First-principles data

crystal; space group; case; method; remark; result
Cu2SiTe3; Cm; neutral Cu-on-Si antisite, 30-atom cell, from the pure elements; PET-OMat-S (machine-learned potential); -; formation energy 0.0 eV
Hf2Ag5Au3; No. 38; -; r2SCAN+SOC; doubtful: it includes the strain energy of another functional's geometry; formation energy -0.1 eV per atom
FeRh2Co; I-4m2; -; DFT-LDA; -; magnetic moment 0.9 μB per atom
IrTe5; -; (010) film, about 8 Å thick; GGA-PBEsol; -; work function 4.8 eV
CuSn4; No. 68; -; PET-OMAD-S (machine-learned potential); -; bulk modulus 56 GPa
CrFe4Rh; F-43m; neutral Cr-on-Fe antisite, 24-atom cell, from the pure elements; mBEEF; doubtful: it includes the strain energy of another functional's geometry; formation energy -0.5 eV
Mg2AgInS4; No. 121; Sb_Mg center, 1 out of 10; GGA-PBEsol; doubtful; "net spin moment of the cell 0.249 μB; largest spin moment on one atom 0.061 μB"
Ti3VZnAlC2; No. 8; -; r²SCAN; -; "density of states within about 0.4 eV of the Fermi level 0.466 states/eV per atom; energy of mixing from V4ZnAlC2 and Ti4ZnAlC2 in the P-6m2 structure -6.516 meV/atom"
BiSbWO6; No. 8; -; r²SCAN; doubtful: it includes the strain energy of another functional's geometry; formation energy -1.8 eV per atom
YHI2; No. 160; -; r2SCAN+D3(BJ); -; "hole mass (harmonic mean over directions) 1.430 m_e; shear modulus (Hill average) 15.99 GPa; Young's modulus (Hill average) 39.71 GPa; elastic constant C11 84.98 GPa; elastic constant C12 21.25 GPa; elastic constant C13 5.74 GPa"
InAl3P2Sb2; No. 5; -; PET-OMAD-S (machine-learned potential); -; "shear modulus (Hill average) 30.62 GPa; Young's modulus (Hill average) 78.82 GPa; highest zone-centre vibration of the computed cell 418.5 cm⁻¹; Poisson's ratio (Hill average) 0.287; Vickers hardness (empirical estimate) 4.624 GPa; longitudinal speed of sound in a polycrystal 5.009 km/s"
LiBaBi; No. 129; (100) face, 10.0 Å thick; WC; -; electron affinity 2.0 eV